First-principles data

We ran r2SCAN on the (001) facet of tetragonal InSb (space group P4$_{2}$/mnm) (11.6 Å thick) and found that its surface formation energy is 0.39 J m⁻².
When the (10$\bar{1}$0) facet of trigonal Ta$_{2}$Nb (space group P$\bar{3}$m1) (8.0 Å thick) is calculated with SCAN, the surface formation energy is 2.80 J m⁻².
We ran PBEsol on the (100) facet of orthorhombic ordered Rb$_{0.5}$Li$_{0.5}$Cl (space group Cmcm) (10.2 Å thick) and found that its surface formation energy is 0.26 J m⁻².
We ran PBEsol on the (11$\bar{2}$0) facet of hexagonal CsSnBi (space group P6$_{3}$mc) (9.2 Å thick) and found that its surface formation energy is 0.35 J m⁻².
When the (10$\bar{1}$0) facet of hexagonal Ca$_{3}$ZnAl$_{3}$Ge$_{2}$ (space group P$\bar{6}$2m) (12.1 Å thick) is calculated with MACE-MPA-0 (machine-learned potential), the surface formation energy is 0.85 J m⁻².
When the (11$\bar{2}$0) facet of hexagonal Zr$_{4}$SnC$_{2}$Sb (space group P$\bar{6}$m2) (6.7 Å thick) is calculated with PBEsol, the surface formation energy is 1.99 J m⁻².
We ran LDA on the (101) facet of tetragonal Pd$_{3}$ZnIn$_{2}$ (space group P4/mmm) (12.0 Å thick) (remark: doubtful: it includes the strain energy of another functional's geometry) and found that its surface formation energy is 1.65 J m⁻².
When the (110) facet of tetragonal TiRuRhZn (space group P4mm) (8.6 Å thick) is calculated with r2SCAN+SOC, the surface formation energy is 2.24 J m⁻².
We ran PET-OMat-S (machine-learned potential) on the (10-10) surface of Ta4Nb5 (space group P-3m1) (8.0 Å film) and found that its surface formation energy is 2.23 J m⁻².
We ran HSE06 on the (110) facet of B2 LaAg (15.9 Å thick) (remark: doubtful: it includes the strain energy of another functional's geometry) and found that its surface formation energy is 0.78 J m⁻².
We ran r2SCAN+D3(BJ)-ATM on the (010) facet of orthorhombic SrI$_{2}$ (space group Pbca) (22.7 Å thick) and found that its surface formation energy is 0.28 J m⁻².
When the (100) surface of Mg2AgAlSe4 (space group I-42m) (11.9 Å film) is calculated with r2SCAN, the surface formation energy is 0.77 J m⁻².